Simulation summary

| Formula | Space group | Theory | Ta-5d N(EF) per eV per Ta atom | Au-5d N(EF) per eV per Au atom | Al-3p N(EF) per eV per Al atom |
|---|---|---|---|---|---|
| TaAuAl | P4/nmm | r2SCAN | 0.66 | 0.10 | 0.33 |